Crystal & Symmetry & System & Method & Remark & Result \\
\hline
AlCl3 & C2/m & sheet, 2 layers & r²SCAN+D3(BJ) & - & ionisation energy 8.18 eV \\
AlCV$_{2}$ MAX phase & - & (10-10) face, 12.5 Å film & r²SCAN & - & near-Fermi-level density of states (DOS, window half-width ≈ 0.2 eV) 0.667 states/eV per atom \\
ThCr2Si2-type Ir$_{2}$Si$_{2}$Y & - & germanium replacing silicon, 1 in 10 & GGA-PBEsol & doubtful: it includes the strain energy of another functional's geometry & substitution energy 0.84 eV \\
Al$_{2}$GaN$_{3}$ & P6$_{3}$mc, hexagonal & neutral aluminum vacancy (site 2 of 2), 48-atom cell & GGA-PBE & doubtful: the moment doesn't fit the electron count, so bands are partly filled on this k-mesh & cell spin magnetic moment 2.03 μB; largest local magnetic moment (spin contribution) 0.450 μB \\
LaSi2TaO8 & I-4m2 & (100) surface, 6.9 Å film & HSE & - & calculated band gap 4.73 eV \\
ordered Ga$_{0.5}$Al$_{0.5}$Sb & P-4m2, tetragonal & (100) face, 10.9 Å film & PET-OMAD-S+D3(BJ) (machine-learned potential) & - & γ$_{surf}$ 0.83 J/m2 \\
ordered TaAs$_{0.5}$P$_{0.5}$ & Imm2, orthorhombic & (010) face, 6.8 Å film & GGA-PBE & - & E$_{vac}$ − E$_{F}$ 4.75 eV \\
ordered Ta$_{0.5}$Nb$_{0.5}$C & P4/mmm, tetragonal & (110) face, 8.9 Å film & r²SCAN+rVV10 & - & E$_{vac}$ − E$_{F}$ 3.51 eV \\
C15 LaMg$_{2}$ & Fd-3m, cubic & - & r²SCAN & - & near-Fermi-level density of states (DOS, window half-width ≈ 0.4 eV) 0.878 states/eV per atom \\
ordered Sn$_{0.125}$Si$_{0.375}$Ge$_{0.5}$ & Cm, monoclinic & neutral germanium vacancy (site 8 of 8), 48-atom cell, from the pure elements & GGA-PBE & - & formation energy E$_{f}$ 0.07 eV \\
GaNi$_{2}$Sb & Pmn2$_{1}$, orthorhombic & (100) face, 7.3 Å film & GGA-PBEsol & - & γ$_{surf}$ 1.36 J/m2 \\
Ge$_{4}$SSeSn$_{2}$Te$_{4}$ & Pm, monoclinic & - & PW91 & doubtful: it includes the strain energy of another functional's geometry & excess enthalpy over a mechanical mixture of P3m1 SnGe$_{2}$SeTe$_{2}$ and P3m1 SnGe$_{2}$STe$_{2}$ 0.291 meV/atom \\
AlCo & P4/mmm & - & GGA-PBE & - & near-Fermi-level density of states (DOS, window half-width ≈ 0.4 eV) 0.399 states/eV per atom \\
Ag$_{13}$Mg$_{3}$ & P4mm, tetragonal & indium replacing silver (site 8 of 9), 1 in 26 & GGA-PBEsol & doubtful & substitution energy 0.12 eV \\
Ru$_{2}$VY & P4/mmm, tetragonal & (110) face, 4.4 Å film & GGA-PBEsol & - & average nearest-neighbor distance 2.474 angstrom; geometric slab thickness excluding atomic radii 2.719 angstrom; min. internuclear distance 2.315 angstrom \\
MoSeTe & P-6m2, hexagonal & iron replacing molybdenum (next to 6 Se), 1 in 8 & rev-vdW-DF2 & doubtful & cell spin magnetic moment 2.001 μB; largest local magnetic moment (spin contribution) 1.784 μB \\
Ga2AlP3 & Imm2 & (010) surface, 11.7 Å film & LDA & - & ionisation energy 5.63 eV \\
CdZnO2 & R3m & (11-20) surface, 5.0 Å film & GGA-PBEsol & - & electron affinity (EA) 4.56 eV \\
C$_{2}$SiV & P6$_{3}$mc, hexagonal & - & GGA-PBEsol & - & a 3.104 angstrom; lattice parameter c 10.46 angstrom \\
FeCo5 & Cm & - & GGA-PBEsol & - & a 9.069 angstrom; unit-cell parameter b 2.458 angstrom; lattice parameter c 5.846 angstrom; density 9.265 g/cm3; average nearest-neighbor distance 2.430 angstrom; interaxial angle β in the conventional cell 105.4 ° \\
MoNi$_{4}$Ti & C2/m, monoclinic & (110) face, 7.5 Å film & r²SCAN & - & near-Fermi-level density of states (DOS, window half-width ≈ 0.2 eV) 0.849 states/eV per atom \\
ordered TiSi$_{0.5}$Ge$_{0.5}$ & P2$_{1}$/m, monoclinic & - & GGA-PBEsol & - & frequency of the lowest Γ-point optical mode (negative values denote imaginary frequencies) 89.06 cm⁻¹ \\
AlAs$_{6}$Ga$_{4}$In & Cm, monoclinic & (010) face, 12.2 Å film & GGA-PBEsol & - & ionisation energy 5.04 eV \\
Na2CdCl4 & Pbam & (010) surface, 5.9 Å film & GGA-PBE & - & calculated band gap 4.07 eV \\
ordered Cd$_{0.5}$Mg$_{0.5}$S & P3m1, trigonal & neutral cadmium vacancy, 36-atom cell & GGA-PBE & - & cell spin magnetic moment 1.988 μB; largest local magnetic moment (spin contribution) 0.234 μB \\
IrNiSi$_{2}$ & Pmc2$_{1}$, orthorhombic & - & GGA-PBE & doubtful: the k-mesh, or the interpolation on it, may be too coarse & near-Fermi-level density of states (DOS, window half-width ≈ 0.2 eV) 0.339 states/eV per atom \\
FeCoPd & I4mm & (110) surface, 9.7 Å film & GGA-PBEsol & - & average nearest-neighbor distance 2.410 angstrom; geometric slab thickness excluding atomic radii 7.717 angstrom; min. internuclear distance 2.289 angstrom \\
AgBiCs$_{2}$F$_{6}$ & Fm-3m, cubic & neutral cesium vacancy, 30-atom cell, from the pure elements & MACE-MPA-0 (machine-learned potential) & - & formation energy E$_{f}$ 3.66 eV \\
C$_{5}$Si$_{3}$Ta$_{2}$ & P3m1, trigonal & boron replacing carbon (site 5 of 5), 20% B & LDA & doubtful & near-Fermi-level density of states (DOS, window half-width ≈ 0.4 eV) 0.280 states/eV per atom \\
ordered HfS$_{0.5}$Se$_{0.5}$Te & P3m1, trigonal & neutral hafnium vacancy (3-fold site), 24-atom cell, from the pure elements & LDA & doubtful: it includes the strain energy of another functional's geometry & formation energy E$_{f}$ 4.65 eV \\
AgAl & P-6m2 & (11-20) surface, 6.0 Å film & GGA-PBE & - & calculated band gap 0.00 eV \\
CaGaPt & Pnma, orthorhombic & (010) face, 6.6 Å film & r²SCAN+rVV10+SOC & doubtful & near-Fermi-level density of states (DOS, window half-width ≈ 0.2 eV) 0.466 states/eV per atom \\